First-principles data

Within HSE06 ΔSCF on r2SCAN geometries, the Sb–Ga complex (Sb_Ge–Ga_Ge) in germanium-I (at the measured lattice, charge 0, atom: Ge with 1 Ga at 2.41 Å and 3 Ge at 2.44 Å, 2.4 Å from the defect) (remark: such values missed their lab check; one k-point can split like atoms by about 0.3 eV) is found to have a Ge 2p core-level shift (CLS) referenced to the ideal bulk crystal of -0.30 eV.